crystal; symmetry; theory; VB1–VB2 splitting [eV]
NaLiGa2Se4; I-4; r2SCAN+rVV10; 0.24
K2TlAuCl6; P-1; r2SCAN+rVV10; 1.02
K3Tm(PO4)2; P21/m; r2SCAN meta-GGA; 0.00
K3Sm2TbTe6; C2/m; r2SCAN+rVV10; 0.00
Lu2ZnSe4; Fd-3m; r2SCAN+rVV10; 0.00
CuAlSeS; I212121; r2SCAN meta-GGA; 0.05
CH6N8O5; P21/m; r2SCAN+rVV10; 0.00
Ca2Ti7O16; R-3; r2SCAN meta-GGA; 0.06
C4H16N10O6Se; P-1; r2SCAN+rVV10; 0.02
K4SiO4; P21/c; r2SCAN meta-GGA; 0.00
NaBi2RhO6; R3; r2SCAN meta-GGA; 0.35
Rb2SrP2O7; C2/c; r2SCAN meta-GGA; 0.00
BiOsSe; P21/c; r2SCAN meta-GGA; 0.01
Lu5GaS9; P-1; r2SCAN meta-GGA; 0.04
C24H34O2S2; P-1; r2SCAN+rVV10; 0.05
C12H18F4O6; P21212; r2SCAN+rVV10; 0.00